[PBEsol] LaPdGa5 [P4/mmm]: bulk modulus = 82 GPa